With HSE06, we obtain for Ca2ThBr6 in P3m1, trigonal a calculated band gap of 0.83 eV.

With r²SCAN, we obtain for VIr2Be in Fm-3m a net magnetic moment of 0.25 μB/atom.

With r²SCAN, we obtain for MgCr$_{2}$HfN$_{4}$ in P2/m a volume of 9.8 Å³/atom.

With r²SCAN+U+rVV10, we obtain for Co$_{2}$O$_{3}$ in C2/m a density of 5.78 g/cm³ and an energy above competing phases of 116 meV/atom. As measured, Co2O3 (hexagonal) has a density of 5.18 g/cm³.

With rev-vdW-DF2, we obtain for HSi2O3Br in P1 a calculated excess of a free layer's least direct gap over its band gap of 0.00 eV, a depth of a free layer's highest filled level below the vacuum's of 7.35 eV, a step in the vacuum level across a free layer of 0.65 eV, a calculated excess of a free layer's band gap over the crystal's of 0.06 eV and a net moment of a free layer of 0 μB per nm².

Calculations on Cr$_{2}$O$_{3}$ in Fddd with r²SCAN+U yield a density of 4.87 g/cm³ and an energy above competing phases of 83 meV/atom. When Cr2O3 (hexagonal, R-3c) is measured, the density is 5.2 g/cm³ (listed as specific gravity).

Calculations on La$_{3}$NF$_{6}$ in Imm2 with HSE06 yield a calculated band gap of 4.15 eV.

Calculations on NaW$_{2}$O$_{6}$ in P4/m with r²SCAN+U yield a formation energy of -2.21 eV/atom.